Relaxed structures from a DFT study of interstitial H near the interface of SiO2 on relaxed Si0.25Ge0.75(001)

They can include metastable forms and reference structures, such as a clean host or a free molecule. Learned potentials proposed many of the starting structures, and made any amorphous part.

A periodic cell (Ge70H5O72Si66, charge -1), relaxed in r2SCAN:
213
Lattice="11.2212 0 0 0 11.2212 0 0.0683 0.5976 30.4881" pbc="T T T"
O 10.56 5.558 0.096
O 11.139 0.314 0.345
O 3.568 11.124 0.435
Ge 6.674 1.181 0.497
Ge 1.666 7.423 0.489
O 5.369 9.298 0.45
Si 4.792 4.821 0.716
Si 6.676 6.383 0.726
Si 0.968 1.484 0.817
Si 10.082 10.374 0.83
Si 9.626 4.487 0.892
Si 5.876 8.375 1.717
Si 2.76 0.374 1.822
Ge 5.67 2.939 1.928
Ge 2.901 5.813 1.874
Ge 8.342 0.195 2.029
Ge 0.093 8.643 1.965
Ge 11.043 3.034 2.107
Ge 8.303 5.745 2.321
Ge 4.177 1.602 3.324
Ge 1.442 4.407 3.332
Ge 4.293 7.266 3.285
Ge 7.04 9.83 3.316
Ge 1.577 10.025 3.318
Ge 9.854 7.264 3.421
Ge 9.706 1.596 3.526
Ge 7.004 4.195 3.598
Si 2.825 3.006 4.736
Ge 5.585 11.311 4.698
Ge 0.039 0.138 4.755
Ge 0.012 5.774 4.789
Ge 5.563 5.755 4.799
Si 2.906 8.62 4.751
Si 8.469 8.617 4.807
Si 8.432 2.942 4.997
Ge 1.451 1.605 6.128
Ge 1.46 7.218 6.129
Ge 7.065 7.187 6.14
Ge 6.991 1.491 6.206
Si 4.152 4.365 6.16
Si 9.846 4.373 6.229
Si 4.223 9.972 6.161
Si 9.849 9.968 6.161
Ge 2.841 0.156 7.548
Ge 5.542 2.959 7.544
Ge 5.626 8.596 7.543
Ge 0.029 2.958 7.573
Ge 2.803 5.765 7.572
Ge 8.427 5.767 7.586
Ge 11.233 8.587 7.569
Ge 8.454 11.313 7.578
Ge 9.875 1.495 8.973
Ge 4.199 1.563 9.027
Ge 1.419 4.355 9.02
Ge 6.953 4.368 8.96
Ge 4.202 7.209 8.976
Ge 9.819 7.185 9.02
Ge 1.454 9.961 9.001
Ge 7.03 9.956 9.016
H 9.593 4.143 9.139
Si 8.734 3.248 10.111
Ge 5.687 0.212 10.442
Si 2.839 2.996 10.402
Ge 5.558 5.763 10.384
Ge 11.234 5.765 10.44
Si 2.875 8.613 10.395
Si 8.427 8.59 10.396
Ge 0.027 11.334 10.426
Ge 7.235 1.749 11.654
Si 4.264 9.994 11.749
Ge 1.452 1.609 11.798
Si 4.2 4.36 11.789
Si 9.863 4.368 11.847
Ge 1.474 7.185 11.762
Ge 7.022 7.171 11.766
Si 9.792 9.956 11.762
Ge 5.693 3.034 13.116
Ge 11.183 8.55 13.097
Ge 8.453 11.406 13.142
Ge 2.825 5.725 13.214
Ge 8.418 5.732 13.171
Ge 5.595 8.582 13.185
Ge 2.912 11.396 13.15
Ge 11.249 3.005 13.25
Ge 1.392 9.971 14.42
Ge 4.355 1.629 14.562
Ge 9.831 1.587 14.633
Ge 9.832 7.104 14.566
Ge 4.145 7.198 14.636
Ge 7.099 9.938 14.565
Ge 1.456 4.348 14.744
Ge 6.978 4.455 14.68
Si 8.513 8.549 15.94
Si 2.666 8.604 15.917
Si 8.425 3.023 15.979
Ge 0.086 11.357 15.96
Ge 5.76 11.375 15.984
Si 2.901 2.883 16.051
Ge 11.241 5.824 16.141
Ge 5.568 5.931 16.146
Ge 3.775 10.382 17.025
Si 2.047 0.872 17.124
Si 10.319 9.519 17.118
Si 7.217 1.554 17.332
Si 0.841 7.841 17.259
Si 4.276 4.309 17.393
Si 7.063 7.4 17.428
Ge 9.895 4.215 17.485
H 10.91 3.175 17.987
O 8.42 0.905 18.289
O 7.735 6.295 18.414
Si 5.563 2.678 18.542
O 3.31 5.08 18.529
O 6.489 8.562 18.466
H 3.974 10.029 18.498
O 9.904 9.944 18.666
O 1.87 0.814 18.791
O 1.039 7.714 18.915
O 4.377 1.627 18.995
Si 8.886 5.514 19.229
Si 9.013 11.09 19.377
Si 2.937 1.594 19.725
O 0.898 5.228 19.677
Si 2.386 4.628 19.78
O 9.951 6.623 19.781
O 2.278 3.046 19.883
O 6.251 3.175 19.929
Si 0.332 6.717 19.974
Si 6.658 9.17 19.957
O 7.715 10.385 20.057
O 9.971 0.629 20.469
O 8.167 4.85 20.537
O 5.217 9.704 20.511
Si 6.723 4.274 20.992
O 5.586 5.425 21.046
O 7.148 8.012 21.005
O 3.197 0.992 21.189
O 2.983 5.127 21.189
O 3.975 7.514 21.275
O 0.67 7.176 21.485
Si 4.23 5.979 21.713
Si 4.424 8.994 21.742
Si 10.562 11.473 21.938
O 3.129 9.826 22.214
O 10.052 9.959 22.162
O 0.951 11.454 22.189
O 6.857 3.513 22.402
Si 2.56 11.343 22.378
Si 6.938 7.99 22.612
O 5.539 8.779 22.93
O 9.913 1.248 23.03
Si 0.511 6.918 23.066
O 6.903 6.473 23.16
O 4.237 5.838 23.326
O 11.025 5.5 23.383
O 8.151 8.675 23.385
Si 9.668 9.153 23.496
O 10.762 8.014 23.731
O 3.097 0.649 23.814
O 1.939 7.005 23.802
Si 6.573 3.06 23.917
O 5.189 2.248 24.063
O 7.717 2.007 24.355
Si 9.329 1.964 24.352
O 9.844 3.472 24.352
Si 3.214 6.309 24.492
Si 10.14 5.009 24.645
Si 7.179 5.931 24.666
O 6.581 4.426 24.813
O 8.781 5.862 24.845
O 9.668 10.096 24.771
Si 4.082 1.389 24.87
O 2.791 5.013 25.344
O 3.928 7.392 25.449
O 9.816 1.237 25.717
O 3.182 2.44 25.696
O 6.526 7 25.709
O 4.769 11.591 25.942
O 10.984 5.149 26.008
Si 10.229 10.922 26
O 0.622 10.79 26.107
Si 3.214 3.881 26.406
Si 5.19 7.6 26.443
O 5.225 9.168 26.865
O 4.656 4.198 27.058
Si 4.515 10.595 27.214
O 9.585 10.302 27.349
O 2.907 10.444 27.362
Si 1.426 11.037 27.5
O 2.186 3.854 27.626
Si 10.733 5.088 27.597
O 1.326 1.389 27.809
O 5.005 6.718 27.788
O 9.227 5.592 27.936
O 10.942 3.566 28.157
Si 5.238 5.165 28.211
O 6.802 4.767 28.316
O 0.584 6.104 28.274
Si 1.178 2.876 28.399
O 5.042 11.178 28.648
Si 10.3 9.757 28.697
O 0.639 10.232 28.665
O 10.339 8.158 28.865
Si 8.069 5.439 29.056
Si 0.177 7.086 29.508
O 4.519 4.961 29.642
H 7.416 2.314 29.727
O 7.529 6.837 29.724
O 9.491 10.397 29.931
O 1.567 2.844 29.956
O 8.663 4.476 30.234
Si 5.098 11.346 30.291
H 2.733 9.039 30.43

A periodic cell (Ge70H5O72Si66, charge -1), relaxed in r2SCAN:
213
Lattice="11.2212 0 0 0 11.2212 0 0.0683 0.5976 30.4881" pbc="T T T"
O 10.591 5.533 0.081
O 11.165 0.296 0.341
O 5.39 9.278 0.434
O 3.598 11.115 0.416
Ge 6.712 1.152 0.479
Ge 1.695 7.405 0.477
Si 4.817 4.801 0.704
Si 6.699 6.364 0.713
Si 0.993 1.467 0.811
Si 10.109 10.355 0.825
Si 9.653 4.459 0.869
Si 5.9 8.356 1.701
Si 2.792 0.359 1.806
Ge 5.706 2.915 1.902
Ge 2.929 5.796 1.863
Ge 8.367 0.167 2.025
Ge 0.122 8.621 1.952
Ge 11.07 3.016 2.102
Ge 8.328 5.71 2.297
Ge 4.218 1.584 3.303
Ge 1.481 4.386 3.323
Ge 4.321 7.249 3.276
Ge 7.067 9.796 3.307
Ge 1.608 10.007 3.296
Ge 9.883 7.22 3.39
Ge 9.729 1.577 3.513
Ge 7.027 4.171 3.582
Ge 0.064 0.114 4.728
Si 2.879 2.991 4.719
Si 2.933 8.606 4.737
Ge 5.611 11.283 4.679
Ge 5.586 5.727 4.789
Ge 0.05 5.757 4.775
Si 8.502 8.562 4.78
Si 8.448 2.919 4.984
Ge 1.491 1.581 6.085
Ge 1.489 7.205 6.117
Ge 7.079 7.153 6.138
Si 9.876 9.924 6.114
Si 4.25 9.958 6.15
Ge 7.007 1.469 6.186
Si 4.186 4.35 6.171
Si 9.87 4.354 6.201
Ge 2.867 0.148 7.536
Ge 0.097 2.958 7.5
Ge 5.609 2.957 7.548
Ge 0.045 8.585 7.548
Ge 5.64 8.581 7.533
Ge 8.46 11.238 7.484
Ge 2.821 5.754 7.557
Ge 8.477 5.751 7.577
Ge 10.056 1.311 8.75
Ge 4.211 1.583 9.007
Ge 1.427 4.348 9.001
Ge 7.003 4.393 8.987
Ge 4.207 7.201 8.977
Ge 9.836 7.201 9
Ge 1.494 9.942 8.988
Ge 7.051 9.948 8.991
H 9.118 2.306 9.73
Si 2.842 3.001 10.397
Ge 11.209 5.747 10.403
Ge 5.582 5.771 10.376
Si 2.873 8.583 10.383
Si 8.428 8.589 10.389
Ge 0.08 11.308 10.395
Ge 5.647 11.388 10.403
Si 8.184 3.284 10.671
Si 9.798 9.97 11.73
Ge 1.449 1.617 11.781
Si 4.199 4.377 11.773
Ge 1.443 7.173 11.756
Ge 7.019 7.183 11.77
Si 4.232 9.985 11.754
Ge 7.003 1.619 11.864
Si 9.8 4.425 11.854
Ge 11.166 8.562 13.092
Ge 2.891 11.403 13.144
Ge 11.232 3.026 13.21
Ge 5.604 3.075 13.206
Ge 2.811 5.731 13.206
Ge 8.412 5.785 13.2
Ge 5.581 8.595 13.184
Ge 8.483 11.386 13.176
Ge 1.377 9.979 14.415
Ge 4.287 1.636 14.615
Ge 9.833 1.622 14.634
Ge 4.128 7.208 14.634
Ge 9.815 7.157 14.603
Ge 7.071 9.952 14.579
Ge 1.427 4.362 14.736
Ge 6.979 4.485 14.698
Si 2.643 8.614 15.915
Si 8.412 3.038 15.988
Si 8.495 8.594 15.963
Ge 0.069 11.362 15.955
Ge 5.732 11.387 15.999
Si 2.834 2.896 16.079
Ge 11.228 5.849 16.139
Ge 5.547 5.943 16.155
Ge 3.748 10.385 17.038
Si 2.016 0.876 17.144
Si 10.304 9.537 17.136
Si 7.202 1.563 17.337
Si 0.821 7.856 17.262
Si 4.246 4.315 17.391
Si 7.044 7.424 17.43
Ge 9.89 4.231 17.481
H 10.905 3.193 17.988
O 8.408 0.924 18.298
O 7.733 6.321 18.404
Si 5.538 2.685 18.535
O 3.302 5.091 18.543
O 6.465 8.576 18.474
H 3.946 10.017 18.508
O 9.911 9.976 18.685
O 1.844 0.815 18.812
O 1.029 7.718 18.916
O 4.355 1.625 18.98
Si 8.876 5.528 19.222
Si 9.003 11.111 19.388
Si 2.925 1.596 19.73
O 0.887 5.23 19.684
Si 2.377 4.633 19.79
O 9.942 6.628 19.788
O 2.274 3.051 19.897
O 6.217 3.179 19.928
Si 0.323 6.722 19.976
Si 6.647 9.184 19.963
O 7.705 10.398 20.059
O 9.953 0.653 20.485
O 8.149 4.85 20.517
O 5.21 9.719 20.524
Si 6.709 4.275 20.984
O 5.576 5.431 21.049
O 7.141 8.023 21.004
O 3.203 0.99 21.19
O 2.971 5.134 21.2
O 3.969 7.52 21.27
O 0.667 7.183 21.485
Si 4.222 5.987 21.714
Si 4.418 8.998 21.748
Si 10.56 11.48 21.943
O 3.121 9.826 22.222
O 10.055 9.962 22.161
O 0.95 11.463 22.182
O 6.859 3.511 22.391
Si 2.558 11.346 22.377
Si 6.936 7.993 22.611
O 5.532 8.772 22.935
O 9.92 1.245 23.046
Si 0.505 6.917 23.064
O 6.914 6.474 23.15
O 4.238 5.852 23.328
O 11.017 5.497 23.37
O 8.146 8.686 23.382
Si 9.665 9.156 23.492
O 10.754 8.01 23.73
O 3.093 0.652 23.814
O 1.931 7.001 23.806
Si 6.574 3.059 23.906
O 5.188 2.249 24.051
O 7.714 2.004 24.35
Si 9.326 1.962 24.361
O 9.84 3.47 24.36
Si 3.208 6.306 24.494
Si 10.142 5.008 24.639
Si 7.183 5.929 24.657
O 6.584 4.424 24.801
O 8.784 5.861 24.846
O 9.67 10.098 24.769
Si 4.088 1.387 24.863
O 2.789 5 25.333
O 3.919 7.381 25.464
O 9.806 1.234 25.729
O 3.194 2.432 25.701
O 6.523 6.996 25.695
O 4.782 11.585 25.927
O 11 5.149 25.992
Si 10.231 10.92 26
O 0.625 10.796 26.1
Si 3.226 3.878 26.4
Si 5.193 7.594 26.44
O 5.233 9.162 26.852
O 4.671 4.207 27.038
Si 4.527 10.591 27.199
O 9.596 10.286 27.347
O 2.919 10.443 27.347
Si 1.437 11.034 27.489
O 2.21 3.85 27.63
Si 10.753 5.084 27.581
O 1.34 1.384 27.807
O 5.028 6.717 27.791
O 9.247 5.587 27.919
O 10.961 3.563 28.143
Si 5.258 5.16 28.2
O 6.821 4.754 28.301
O 0.605 6.1 28.255
Si 1.195 2.872 28.394
O 5.06 11.168 28.632
Si 10.318 9.743 28.692
O 0.656 10.222 28.653
O 10.359 8.146 28.866
Si 8.091 5.422 29.038
Si 0.202 7.071 29.498
O 4.539 4.946 29.631
H 7.471 2.275 29.713
O 7.553 6.818 29.712
O 9.512 10.384 29.928
O 1.579 2.838 29.952
O 8.693 4.451 30.206
Si 5.126 11.329 30.274
H 2.76 9.023 30.416

A periodic cell (Ge70H5O72Si66, charge -1), relaxed in r2SCAN:
213
Lattice="11.2212 0 0 0 11.2212 0 0.0683 0.5976 30.4881" pbc="T T T"
O 10.587 5.552 0.084
O 11.142 0.326 0.343
O 3.577 11.13 0.429
Ge 6.68 1.181 0.504
Ge 1.679 7.428 0.485
O 5.377 9.302 0.451
Si 4.803 4.823 0.713
Si 6.687 6.386 0.719
Si 0.976 1.492 0.814
Si 10.089 10.383 0.826
Si 9.644 4.491 0.881
Si 5.887 8.377 1.714
Si 2.768 0.381 1.814
Ge 5.674 2.943 1.932
Ge 2.913 5.818 1.871
Ge 8.349 0.194 2.035
Ge 0.104 8.652 1.958
Ge 11.055 3.042 2.106
Ge 8.322 5.75 2.307
Ge 4.173 1.607 3.326
Ge 1.457 4.414 3.333
Ge 4.306 7.272 3.282
Ge 7.048 9.825 3.321
Ge 1.588 10.036 3.311
Ge 9.866 7.271 3.413
Ge 9.715 1.606 3.521
Ge 7.026 4.2 3.583
Ge 0.044 0.148 4.746
Ge 5.587 0.092 4.69
Si 2.918 8.632 4.742
Si 2.827 3.01 4.753
Ge 0.032 5.792 4.782
Ge 5.584 5.753 4.783
Si 8.48 8.608 4.813
Si 8.44 2.949 4.993
Ge 1.433 1.611 6.144
Ge 1.482 7.232 6.122
Si 9.859 9.977 6.148
Ge 6.998 1.49 6.19
Si 4.186 4.369 6.152
Si 9.863 4.387 6.212
Ge 7.068 7.174 6.15
Si 4.23 9.981 6.161
Ge 5.58 2.966 7.546
Ge 2.84 5.774 7.542
Ge 5.633 8.601 7.547
Ge 2.844 0.166 7.555
Ge 0.026 2.996 7.591
Ge 8.46 5.771 7.593
Ge 0.032 8.612 7.551
Ge 8.469 11.331 7.557
Ge 4.198 1.594 9.024
Ge 9.814 1.563 8.978
Ge 7.016 4.349 8.986
Ge 1.452 4.399 8.995
Ge 4.221 7.201 8.977
Ge 9.82 7.243 9.002
Ge 1.447 9.985 9.012
Ge 7.052 9.965 9
Si 8.409 2.945 10.339
Si 2.83 3.013 10.407
Ge 0.023 5.819 10.362
Ge 5.609 5.781 10.395
Si 2.862 8.595 10.394
Si 8.414 8.6 10.408
Ge 5.633 11.383 10.409
Ge 11.237 11.392 10.422
H 11.089 3.133 10.67
Si 10.111 4.055 11.516
Si 9.811 9.963 11.745
Ge 1.464 1.619 11.817
Ge 7.065 1.608 11.8
Si 4.216 4.369 11.772
Ge 7.075 7.149 11.81
Ge 1.454 7.184 11.77
Si 4.256 9.949 11.765
Ge 8.546 5.579 13.004
Ge 11.167 8.542 13.113
Ge 2.923 11.376 13.138
Ge 5.663 3.074 13.185
Ge 2.82 5.713 13.209
Ge 5.607 8.556 13.184
Ge 8.491 11.378 13.187
Ge 0.059 2.983 13.309
Ge 1.395 9.964 14.416
Ge 9.794 7.039 14.516
Ge 4.344 1.604 14.577
Ge 4.142 7.186 14.634
Ge 7.093 9.919 14.576
Ge 9.838 1.597 14.677
Ge 7.044 4.512 14.652
Ge 1.467 4.346 14.775
Si 8.517 8.51 15.918
Si 2.661 8.593 15.913
Si 8.409 3.034 15.988
Ge 0.085 11.337 15.97
Ge 5.763 11.364 15.996
Si 2.909 2.87 16.067
Ge 11.23 5.829 16.13
Ge 5.574 5.92 16.141
Ge 3.773 10.365 17.028
Si 2.046 0.857 17.133
Si 10.312 9.495 17.109
Si 7.217 1.551 17.338
Si 0.835 7.829 17.254
Si 4.289 4.301 17.397
Si 7.06 7.394 17.425
Ge 9.898 4.213 17.483
H 10.912 3.173 17.988
O 8.426 0.904 18.288
O 7.736 6.294 18.413
O 3.31 5.071 18.525
O 6.496 8.562 18.463
H 3.972 10.01 18.499
Si 5.565 2.67 18.551
O 9.886 9.925 18.654
O 1.872 0.799 18.801
O 1.041 7.704 18.91
O 4.378 1.618 18.999
Si 8.889 5.511 19.226
Si 9.014 11.08 19.371
Si 2.938 1.587 19.729
O 0.898 5.22 19.678
Si 2.388 4.62 19.776
O 9.953 6.619 19.784
O 2.276 3.038 19.882
O 6.25 3.161 19.943
Si 0.334 6.711 19.971
Si 6.661 9.168 19.954
O 7.714 10.387 20.059
O 9.982 0.613 20.46
O 8.169 4.843 20.532
O 5.219 9.699 20.509
Si 6.726 4.27 20.992
O 5.591 5.424 21.043
O 7.152 8.012 21.005
O 3.198 0.991 21.196
O 2.989 5.119 21.184
O 3.975 7.51 21.269
O 0.677 7.171 21.482
Si 4.233 5.976 21.706
Si 4.425 8.99 21.738
Si 10.564 11.463 21.933
O 3.131 9.822 22.214
O 10.057 9.948 22.159
O 0.952 11.449 22.195
O 6.864 3.518 22.407
Si 2.562 11.338 22.381
Si 6.941 7.989 22.611
O 5.538 8.773 22.928
O 9.905 1.237 23.021
Si 0.514 6.909 23.061
O 6.908 6.472 23.159
O 4.241 5.838 23.32
O 11.03 5.489 23.375
O 8.149 8.679 23.389
Si 9.67 9.145 23.493
O 10.758 7.999 23.726
O 3.1 0.643 23.818
O 1.939 6.999 23.803
Si 6.575 3.061 23.919
O 5.189 2.25 24.064
Si 9.329 1.958 24.343
O 9.845 3.465 24.342
O 7.716 2.004 24.356
Si 3.219 6.306 24.487
Si 10.144 5.001 24.636
Si 7.184 5.929 24.665
O 6.583 4.425 24.817
O 8.787 5.856 24.841
O 9.685 10.086 24.77
Si 4.086 1.386 24.87
O 2.804 5.007 25.339
O 3.933 7.389 25.445
O 9.819 1.233 25.708
O 3.186 2.432 25.702
O 6.533 6.999 25.708
O 4.778 11.588 25.941
O 10.99 5.139 25.999
Si 10.238 10.921 25.995
O 0.631 10.795 26.109
Si 3.222 3.877 26.404
Si 5.194 7.598 26.439
O 5.226 9.165 26.866
O 4.664 4.19 27.059
Si 4.523 10.596 27.213
O 9.593 10.303 27.347
O 2.914 10.453 27.369
Si 1.432 11.044 27.502
O 2.192 3.86 27.623
Si 10.742 5.095 27.588
O 1.326 1.395 27.813
O 5.009 6.714 27.784
O 9.236 5.601 27.929
O 10.949 3.578 28.161
Si 5.247 5.162 28.208
O 6.812 4.767 28.313
O 0.592 6.12 28.254
Si 1.184 2.884 28.398
O 5.055 11.179 28.646
Si 10.306 9.763 28.696
O 0.646 10.237 28.666
O 10.345 8.165 28.873
Si 8.079 5.443 29.048
Si 0.192 7.092 29.498
O 4.53 4.96 29.641
H 7.429 2.322 29.741
O 7.537 6.84 29.717
O 9.496 10.407 29.928
O 1.576 2.854 29.956
O 8.677 4.482 30.227
Si 5.108 11.349 30.288
H 2.748 9.045 30.43

A periodic cell (Ge70H5O72Si66, charge -1), relaxed in r2SCAN:
213
Lattice="11.2212 0 0 0 11.2212 0 0.0683 0.5976 30.4881" pbc="T T T"
O 10.561 5.539 0.081
O 11.142 0.305 0.331
O 5.375 9.289 0.434
O 3.573 11.119 0.422
Ge 6.677 1.174 0.496
Ge 1.67 7.415 0.477
Si 4.795 4.813 0.704
Si 6.679 6.374 0.713
Si 0.97 1.474 0.808
Si 10.084 10.367 0.819
Si 9.622 4.462 0.866
Si 5.881 8.369 1.704
Si 2.764 0.367 1.809
Ge 5.664 2.931 1.922
Ge 2.905 5.807 1.86
Ge 8.344 0.182 2.022
Ge 0.097 8.636 1.951
Ge 11.031 3.019 2.091
Ge 8.303 5.713 2.3
Ge 4.169 1.595 3.319
Ge 1.431 4.399 3.299
Ge 4.299 7.265 3.268
Ge 7.038 9.82 3.308
Ge 1.584 10.021 3.303
Ge 9.852 7.239 3.383
Ge 9.702 1.584 3.52
Ge 7.001 4.18 3.591
Ge 0.032 0.114 4.738
Ge 5.603 0.102 4.693
Si 2.791 2.998 4.705
Si 2.918 8.623 4.738
Ge 5.547 5.738 4.781
Ge 0.027 5.78 4.764
Si 8.471 8.577 4.772
Si 8.427 2.928 4.994
Ge 1.432 1.589 6.113
Si 4.109 4.354 6.116
Ge 1.473 7.223 6.116
Ge 7.057 7.164 6.12
Si 9.852 9.914 6.116
Si 4.236 9.978 6.147
Ge 7 1.488 6.235
Si 9.857 4.377 6.191
Ge 2.848 0.164 7.539
Ge 5.543 2.997 7.513
Ge 2.811 5.768 7.543
Ge 0.027 8.586 7.545
Ge 5.64 8.593 7.534
Ge 8.499 11.293 7.541
Ge 0.03 2.979 7.554
Ge 8.455 5.768 7.559
Ge 6.994 4.378 8.937
Ge 9.867 1.534 8.95
Ge 4.219 1.578 9.007
Ge 1.437 4.357 9
Ge 4.212 7.202 8.965
Ge 9.831 7.191 9.001
Ge 1.452 9.976 8.994
Ge 7.052 9.96 8.996
Si 7.733 2.253 9.623
Si 2.854 2.999 10.391
Ge 5.606 5.783 10.372
Ge 11.233 5.752 10.401
Si 2.836 8.571 10.379
Si 8.441 8.595 10.385
Ge 5.605 11.341 10.425
Ge 0.045 11.391 10.414
H 9.144 3.467 11.127
Si 9.82 9.973 11.732
Ge 1.48 1.626 11.808
Ge 7.055 1.574 11.789
Si 4.221 4.38 11.762
Ge 1.454 7.16 11.754
Ge 7.044 7.189 11.771
Si 4.207 9.923 11.754
Si 9.954 4.426 11.931
Ge 11.19 8.557 13.088
Ge 5.67 3.067 13.154
Ge 2.839 5.725 13.208
Ge 8.438 5.765 13.184
Ge 5.597 8.575 13.19
Ge 2.915 11.385 13.15
Ge 8.504 11.385 13.176
Ge 0.103 3.03 13.292
Ge 1.395 9.973 14.426
Ge 4.353 1.619 14.574
Ge 9.863 1.615 14.64
Ge 9.848 7.126 14.58
Ge 4.155 7.194 14.641
Ge 7.105 9.934 14.572
Ge 7.007 4.47 14.686
Ge 1.506 4.36 14.784
Si 2.675 8.607 15.918
Si 8.437 3.028 15.988
Si 8.521 8.556 15.954
Ge 0.096 11.362 15.97
Ge 5.774 11.377 15.988
Si 2.927 2.878 16.081
Ge 0.036 5.835 16.15
Ge 5.579 5.931 16.153
Ge 3.79 10.38 17.029
Si 2.062 0.868 17.138
Si 10.326 9.529 17.13
Si 7.227 1.554 17.336
Si 0.851 7.853 17.266
Si 4.303 4.309 17.411
Si 7.07 7.406 17.437
Ge 9.906 4.224 17.492
H 10.92 3.182 17.99
O 8.433 0.905 18.287
O 7.74 6.299 18.421
O 3.322 5.088 18.53
O 6.492 8.568 18.471
H 3.99 10.025 18.5
Si 5.582 2.677 18.558
O 9.914 9.946 18.68
O 1.887 0.805 18.804
O 1.053 7.726 18.92
O 4.394 1.63 19.015
Si 8.896 5.524 19.237
Si 9.02 11.094 19.384
Si 2.948 1.599 19.734
O 0.906 5.237 19.671
Si 2.394 4.633 19.776
O 9.962 6.636 19.777
O 2.284 3.05 19.871
O 6.292 3.166 19.936
Si 0.343 6.727 19.974
Si 6.662 9.176 19.961
O 7.719 10.391 20.06
O 9.976 0.637 20.473
O 8.181 4.864 20.549
O 5.221 9.709 20.513
Si 6.741 4.275 21.001
O 5.59 5.413 21.043
O 7.15 8.016 21.007
O 3.199 1.005 21.203
O 2.988 5.128 21.187
O 3.989 7.512 21.274
O 0.679 7.182 21.485
Si 4.238 5.976 21.712
Si 4.429 8.995 21.742
Si 10.565 11.474 21.942
O 3.13 9.825 22.206
O 10.054 9.958 22.157
O 0.954 11.454 22.193
O 6.874 3.517 22.411
Si 2.563 11.343 22.381
Si 6.94 7.992 22.615
O 5.542 8.784 22.932
O 9.913 1.246 23.032
Si 0.516 6.92 23.064
O 6.9 6.475 23.159
O 4.241 5.833 23.325
O 11.027 5.502 23.373
O 8.156 8.672 23.386
Si 9.672 9.155 23.493
O 10.768 8.017 23.73
O 3.104 0.639 23.818
O 1.944 7.006 23.799
Si 6.579 3.061 23.924
O 5.192 2.251 24.061
O 9.844 3.473 24.343
O 7.719 2.005 24.364
Si 9.332 1.965 24.355
Si 3.217 6.306 24.489
Si 10.143 5.01 24.636
Si 7.183 5.933 24.666
O 6.585 4.428 24.817
O 8.785 5.865 24.835
O 9.671 10.104 24.764
Si 4.088 1.388 24.869
O 2.788 5.01 25.337
O 3.934 7.389 25.444
O 9.824 1.239 25.718
O 3.181 2.436 25.69
O 6.532 7.002 25.707
O 4.779 11.592 25.939
O 10.992 5.147 25.995
Si 10.235 10.922 25.996
O 0.627 10.788 26.1
Si 3.212 3.878 26.399
Si 5.193 7.599 26.44
O 5.228 9.167 26.859
O 4.655 4.197 27.045
Si 4.521 10.596 27.21
O 9.59 10.294 27.341
O 2.913 10.447 27.356
Si 1.429 11.034 27.494
O 2.187 3.85 27.62
Si 10.737 5.087 27.584
O 1.322 1.385 27.804
O 5.003 6.715 27.782
O 9.23 5.595 27.915
O 10.942 3.566 28.145
Si 5.24 5.161 28.199
O 6.806 4.766 28.288
O 0.588 6.104 28.261
Si 1.176 2.873 28.393
O 5.051 11.179 28.64
Si 10.303 9.749 28.69
O 0.643 10.223 28.655
O 10.34 8.151 28.862
Si 8.071 5.435 29.032
Si 0.178 7.076 29.502
O 4.526 4.949 29.631
H 7.417 2.309 29.725
O 7.531 6.828 29.709
O 1.565 2.842 29.95
O 9.492 10.392 29.92
O 8.664 4.46 30.2
Si 5.106 11.341 30.284
H 2.736 9.03 30.41
